Compound  Space group  Case  Functional  Onset of strong absorption (10 per μm) [eV]  Reflectance at 589 nm [%]  Refractive index at 589 nm  Extinction coefficient at 589 nm  Refractive index at 193 nm  Extinction coefficient at 193 nm  measured
Lu1 O6 Sb1 Sr2  C2/m, #12  -  DFT-HSE06  6.245  9.502  1.891  0.000  2.434  0.249  -
Ga2 Mn1 Se4  I-4, #82  +1% uniaxial strain along [001]  DFT-PBEsol  2.213  33.03  3.680  0.282  1.857  2.000  -
Bi2 Ca1 O6 Zr1  R3, #146  -  DFT-PBEsol  3.295  20.47  2.653  0.000  1.758  1.702  -
cubic perovskite KCdF3  -  on the lattice of RbCdF3  DFT-r2SCAN  5.848  3.622  1.470  0.000  1.713  0.283  unstrained KCdF3 (Pnma): refractive index = 1.46 (at 589 nm)
Au1 Cl1 S2  C2221, #20  -1% uniaxial strain along [100]  rev-vdW-DF2  1.303  48.75  2.755  2.721  2.037  1.351  -
β-NaFeO2-type MgSiN2  -  -  AK13  6.794  10.06  1.929  0.000  2.487  0.049  -
Ge1 Li8 O8 Sn1  Amm2, #38  +1.5% shear strain between [010] and [001]  DFT-HSE06  5.513  6.637  1.694  0.000  1.921  0.385  -
Pb4MgSeTe4  I4/mmm  -  DFT-r2SCAN  1.569  58.00  5.728  3.047  1.382  1.422  -